Computed values

According to r2SCAN+U, with HSE06's ε∞, orthorhombic Mo$_2$LiO$_4$ [Imma, orthorhombic] has a maximum phonon frequency ω$_{max}$ at Γ (with NAC) of 635 cm⁻¹.